Computed values

RPBE on r²SCAN geometries predicts that the recoil ejection of F from the surface of Si0.5Ge0.5(100)-(2×1), with one H on each dimer atom, then modified (H replaced by F: 0.8 per nm²) (fluorine at a depth of 0.06 Å from the slab's highest atom, attached through 1 F–Si bond, recoiling perpendicularly outward, 0 K, 1.22 nm² cell) (remark: not checked against measurements) has an unrelaxed binding energy of F (cost of removal as a neutral atom, all atoms fixed) of 5.59 eV.